DFT results

compound  case  functional  remark  result
amorphous InGaZnO4 (cooled at 270 K/ps)  In atom (with a share of the trapped electrons; neighbours O at 2.07, 2.09 and 2.26 Å; nearest metal Ga at 2.63 Å; 3.97 Å from the defect) at interstitial H (charge -1; as a hydroxyl; nearest metals Ga at 2.2 Å, Ga at 2.3 Å, Ga at 2.6 Å, Zn at 2.7 Å and Ga at 2.8 Å)  r2SCAN ΔSCF  not checked against measurements; a learned potential made the glass; metals trap two of the electrons, and in HSE06 such forms are almost never as stable as charge +1; includes a lasting rearrangement of the glass; without the cell's charged background, about 0.2 eV higher per unit of positive charge  In 3d core-level binding energy shift relative to the In average in the defect-free film 0.04 eV
bond scission of adsorbed SiH2Cl that gives SiHCl* and H* on nickel (111)  -  RPBE//rev-vdW-DF2  not checked against measurements  reaction energy for separately adsorbed reactants and products 0.00 eV